Ti$_3$Bi [Pm-3n, No. 223] | DFT (PBEsol) | density of electronic states g(E) within roughly 0.4 eV on either side of the Fermi level: 1.496 states/eV per atom
AgCu4Al2, (100) film, about 8 Å thick (on the ordered crystal's own axes) | DFT (PBEsol) | vacuum work function: 4.19 eV
cadmium diarsenide [P4$_1$2$_1$2, No. 92], (0 0 1) surface, film thickness 5.1 Å | HISS | conduction band minimum below the vacuum level: 3.13 eV
AlBN$_2$ [R3m, No. 160], (11-20) surface, film thickness 7.1 Å | DFT (r2SCAN) | calculated VBM–CBM gap: 2.59 eV